{"formula": "gas-phase reaction Lu(OiPr)3 → Lu(OiPr)2 + OiPr", "xc": "PBE0-D3(BJ)", "Lu-L bond length in the reactant (L = leaving ligand, bound through O) [Å]": 1.991, "Wiberg-Mayer bond order to the leaving group (total)": 0.92, "compliance-based force constant of the bond that breaks [N/m]": 317, "Bader fragment charge of the leaving ligand before dissociation [e]": -0.74, "electronic bond dissociation energy without fragment relaxation [kJ/mol]": 446}